First-principles data

[rev-vdW-DF2] an adlayer of Cp on Al-terminated Ni2Al3(10-11), 1.93 nm² cell (remark: not checked against measurements): average formation energy per adsorbate at a coverage of 3.6 nm⁻², relative to gas-phase CH₄ and H₂ = 4.98 eV, average formation energy per adsorbate at a coverage of 4.1 nm⁻², relative to gas-phase CH₄ and H₂ = 5.19 eV, average formation energy per adsorbate at a coverage of 5.2 nm⁻², relative to gas-phase CH₄ and H₂ = 5.59 eV